Simulation summary

DFT-HSE06 run on CsSmS2 (R-3m) finished: net spin moment = 1.25 μB/atom
DFT-r2SCAN run on TiTaO4 (010) surface (P2/c, monoclinic), slab thickness = 11.3 Å finished: net spin moment = 0.17 μB/atom
DFT-r2SCAN run on Hf5Fe4Al (P4/mmm, tetragonal) finished: net spin moment = 0.17 μB/atom
DFT-r2SCAN run on Ni3Fe (P4/nmm, tetragonal) finished: net spin moment = 1.22 μB/atom [lab value: Ni3Fe (Cu3Au type, Pm-3m): saturation moment per atom 1.2 μB (0 K, ordered state)]